[r2SCAN] Cs2SrCd2O4 (space group C2/m, #12): d_NN(Cd–O) = 2.10 Å, d_NN(Sr–O) = 2.57 Å, d_NN(Cs–O) = 2.92 Å
[HSE06] ScCrIr2Sb2 (space group Pmn21, #31): computed energy band gap = 0.00 eV
[r2SCAN+SOC] Cu2AuPS4 (space group I-42m): magnitude of the valence-band spin splitting = 48 meV, spin splitting Δ_CB = 2 meV, conduction-band spin-splitting constant α = 0.21 eV Å
[r2SCAN+SOC] C8H14INO2Si (space group P21): magnitude of the valence-band spin splitting = 0.00 meV, spin splitting Δ_CB = 0.00 meV